trigonal Hf2Ti2SSe7 (P3m1) by r2SCAN+D3(BJ) -> length of lattice vector a 3.639 Å, c-axis lattice parameter 24.29 Å, ρ 6.187 g/cm3, mean nearest-neighbor separation 2.588 Å, smallest first-neighbour distance of sulfur 2.530 Å, longest S–X distance (X = first-shell neighbor) 2.530 Å
cubic ScMn5 (F-43m) by PBEsol (remark: not the ground state) -> bulk modulus K 192 GPa
InAlP2 (I-42d), -1.5% biaxial strain in the (001) plane by rVV10 -> lowest zone-center optical phonon frequency (negative if imaginary) 79.58 1/cm
tetragonal Mn2P (I4/mcm), +1.2% [001]/[110] shear strain by PBEsol -> lowest zone-center optical phonon frequency (negative if imaginary) 194.2 1/cm
tetragonal SnGeSi4 (I-4m2), biaxially strained by -0.75% in the (001) plane by HSE06 -> calculated energy band gap 0.85 eV
cubic Cs2SrRuO6 (Fm-3m) by r2SCAN (remark: doubtful) -> ΔH_f -1.58 eV atom⁻¹
tetragonal YZr2Cu (P4mm) by LDA -> calculated energy band gap 0.00 eV
cubic CeAu2Al (Fm-3m), at the lattice parameters of CeAu2In by LDA -> near-E_F spin polarization 43.46 %, highest spin moment of any atom 0.407 Bohr magnetons
BiTeF (P63mc), -2% biaxial strain in the (0001) plane by PBE0-1/3+SOC (remark: without LO-TO splitting) -> ω_max(Γ) 229 1/cm
rhombohedral SrAl2P2 (R-3m), at the lattice parameters of SrIn2P2 by HSE06 -> calculated min. direct gap 1.081 eV
rhombohedral Rh2PtCuAl4 (R-3m) by HISS -> lowest zone-center optical phonon frequency (negative if imaginary) 80.62 1/cm
tetragonal CdHfZn (I4mm) by r2SCAN -> ρ 10.60 g/cm3, mean nearest-neighbor separation 2.843 Å, length of lattice vector a 3.058 Å, c-axis lattice parameter 11.94 Å, mean distance between the cadmium site and the 12 closest atoms 3.015 Å